Simulation summary

r2SCAN meta-GGA gives YPt₃P in I4mm, no. 107 a formation energy per atom of -1.1 eV atom⁻¹. r2SCAN+U+rVV10 predicts that CsHgNiCl₆ in C2, no. 5 has a formation energy per atom of -1.0 eV atom⁻¹. r2SCAN meta-GGA predicts that Sc4Co3Zn in P4/mmm has a formation energy per atom of -0.3 eV atom⁻¹. r2SCAN meta-GGA predicts that NiCu₄Zn₄ in I4/mmm, no. 139 has a formation energy per atom of -0.1 eV atom⁻¹.